First-principles data

H-Ge(111) surface with each top Ge atom singly terminated, etch step (*Ge)GeF3 → *GeF + GeF2(g) (GeF2 leaving), 1.25 nm² surface cell by r2SCAN+rVV10 → Ge-F distance at the transition state (a bond that the reaction forms) 2.22 Å, Ge-F distance at the transition state (a bond that the reaction breaks) 1.90 Å, Ge-Ge distance at the transition state (a bond that the reaction breaks) 2.72 Å
the reaction AlH(CH3)2* → Al(CH3)2* + H* on Al-terminated γ-TiAl(110) precovered with 17.5 F per nm², 1.37 nm² cell by rev-vdW-DF2 (remark: this method missed its lab check on clean surfaces' barriers; the surface itself rearranges; the layer has a lower arrangement that the search missed; the barrier may be too high, as the path starts above the reactants' lowest state; the layer rearranges into a higher form than its reference, and a lower one may exist; the search may have missed a lower arrangement of the layer; may include a further rebuilding of the surface) → reverse activation barrier from the separately adsorbed products 1.93 eV
GaP, complex of Si substituting for Ga and Te substituting for P, global-minimum configuration found for each charge state by r2SCAN (remark: the pair may not be bound; not checked against measurements) → transition level above valence band (+2/0) 1.20 eV, pressure coefficient of the transition level's height above the valence band (+2/0) -8 meV/GPa, pressure coefficient of the transition level's depth below the conduction band (+2/0) -11 meV/GPa
V_O + 2H defect close to the orthorhombic Hf₀.₅Zr₀.₅O₂(100)/amorphous SiO₂ interface, depth into orthorhombic Hf₀.₅Zr₀.₅O₂ from interface 1: 3.0 Å by r2SCAN (remark: one site in one model; not checked against measurements) → binding energy (positive if bound) relative to 2 separate atoms of interstitial H 6.2 Å into the orthorhombic Hf0.5Zr0.5O2 (Fermi level at the CBM of orthorhombic Hf0.5Zr0.5O2) 0.29 eV
aqueous reaction in which the ClO⁻ anion oxidizes the silicon–germanium bond of the SiGe model cluster SiH₂(OH)-GeH₃, 3 extra explicit waters, c(etchant) = 1 mol/L, oxidation in one step by ωB97M-V/SMD//B3LYP-D4 (remark: this method missed its lab check; only the oxidant's O transfer was searched, and its Cl transfer may be much faster; ωB97M-V's barriers for Ge and SiGe are far above those from measured etch rates) → gas-phase electronic part of the Gibbs energy barrier at 25 °C -92.2 kJ/mol, continuum solvation part of the Gibbs energy barrier at 25 °C 55.9 kJ/mol, zero-point part of the Gibbs energy barrier at 25 °C 13.3 kJ/mol, thermal enthalpy part of the Gibbs energy barrier at 25 °C -3.5 kJ/mol, entropic (-TΔS) part of the Gibbs energy barrier at 25 °C 60.3 kJ/mol
SiH₃CH₃* → CH₃* + SiH₃* on Si-terminated CoSi₂(111) with 3.6 CO nm⁻² preadsorbed, surface cell area 1.12 nm² by optB88-vdW//rev-vdW-DF2 (remark: not checked against measurements) → reaction energy (each species adsorbed separately) -0.36 eV
reaction CH4* → CH3* + H* on Si-terminated tetragonal MoSi2(112) precovered with 6.5 CH3 per nm², surface cell area 1.24 nm² by RPBE//rev-vdW-DF2 (remark: not checked against measurements; the surface itself rearranges; the layer rearranges into a higher form than its reference, and a lower one may exist; an adsorbed state may be short-lived; the layer has a lower arrangement that the search missed; may include a further rebuilding of the surface) → reaction energy (each species adsorbed separately) 1.40 eV
a-InGaZnO (In:Ga:Zn = 2:3:1), O atom (bonded to 3 In and 1 Ga at 1.96 to 2.37 Å), sample 3, generated by quenching, no defect introduced by HSE06 on r2SCAN geometries (remark: such values missed their lab check; a learned potential made the glass) → quadrupole coupling C_Q of ¹⁷O 2.65 MHz
FE Hf₀.₅Zr₀.₅O₂(111) (Pca2_1) between (111)-oriented iridium plates with no voltage across them, 6 cation planes thick, ordered alloy, fcc Ir strained to fit the film, abrupt single-domain model, polarization counted from cubic fluorite, with 1/2 O removed and 1/2 F added for each outermost cation at its top interface, polarized away from the top interface by r2SCAN+rVV10 (remark: not checked against measurements) → out-of-plane electric field in the film (negative if it opposes the polarization) 2.9 MV/cm
an O vacancy near the interface of HfO2/SiO2 on Si(001), 0.9 Å into the amorphous HfO2 from interface 3, the second interface of SiO2 with HfO2, at a site bonded to 2 Hf + 1 Si by r2SCAN (remark: one site in one model; includes a wider rearrangement of the stack; its rebonding leaves an atom further out short of a bond; not converged with the cell's size; a lower structure may be missing; the same calculation in HSE06 missed its lab check) → transition level above valence band of Si (+2/0) 0.53 eV
a-SiO₂ with 4.1 F atoms/nm², etch step (*O)3SiF + HF(g) + H2O(g) → (*O)2SiF2 + *OH + H2O(g) (HF breaking the Si-O back bond, with H2O as the proton's relay), Si center, neighbors before reaction F (1.56 Å), O (1.61 Å), O (1.62 Å) and O (1.64 Å), scission of the 1.64 Å bond, 1.45 nm² cell by r2SCAN+rVV10 (remark: one patch of a glass that a learned potential made; one site of one small amorphous model; the surface is metastable, as it has a lower form) → change in the cell's outward dipole (at the transition state, from the surface before the step) -0.23 e Å, change in the cell's outward dipole (after the step, with any gaseous product gone, from the surface before the step) 0.00 e Å
(CH₃)₂NNH₂* → CH₃N(CH₂)NH₂* + H*, Ir(111), 2.5 Me-amd nm⁻² precoverage, 1.61 nm² cell, Me-amd: N,N'-dimethylacetamidinate by optB88-vdW//rev-vdW-DF2 (remark: the same calculation in rev-vdW-DF2 missed its lab check on clean surfaces' barriers) → activation barrier from the adsorbed reactant 0.87 eV
β-Ga₂O₃, complex of Be substituting for Ga and Ca substituting for Ga, global-minimum configuration found for each charge state by DD-r2SCAN (remark: not checked against measurements) → transition level above valence band (0/-1) 1.95 eV, pressure coefficient of the transition level's height above the valence band (0/-1) -13 meV/GPa, pressure coefficient of the transition level's depth below the conduction band (0/-1) 58 meV/GPa
sapphire (Al₂O₃), Ir interstitial, global-minimum configuration found for each charge state by HSE06 (remark: not checked against measurements) → relaxation volume (charge +1, Fermi level at the valence band top) 20.1 Å³, relaxation volume (charge +1, Fermi level at the conduction band bottom) 28.3 Å³, slope of the formation energy with tensile biaxial strain in the (001) plane (charge +1, Fermi level at the valence band top) -349 meV/%, slope of the formation energy with tensile strain under uniaxial stress along [100] (charge +1, Fermi level at the valence band top, minimum over orientations) -162 meV/%, slope of the formation energy with tensile strain under uniaxial stress along [100] (charge +1, Fermi level at the valence band top, maximum over orientations) -97 meV/%
Mg/Si co-substituted wurtzite Al₀.₆₇Sc₀.₃₃N with cation-site fractions of 2.08% Mg and 2.08% Si, fully relaxed, single Al₃₀Sc₁₆SiMgN₄₈ SQS by r2SCAN+rVV10 → mean Bader charge of Al 2.49 e, mean Bader charge of Sc 1.88 e, mean Bader charge of Mg 1.69 e, mean Bader charge of Si 3.13 e, mean Bader charge of N -2.28 e
elementary step SiHCl₃(ads) → SiHCl₂(ads) + Cl(ads) on CO-precovered (5.7 nm⁻²) δ-Ni₂Si(100) with Ni termination, indexed in the b < a < c setting, surface cell area 1.05 nm² by r2SCAN+rVV10//rev-vdW-DF2 (remark: the same calculation in rev-vdW-DF2 missed its lab check on clean surfaces' barriers; the layer rearranges into a higher form than its reference, and a lower one may exist; it may split as it lands; the saddle has no imaginary mode on a rigid slab; the barrier may be too low, as DFT didn't follow the whole path) → activation barrier from the adsorbed reactant 0.47 eV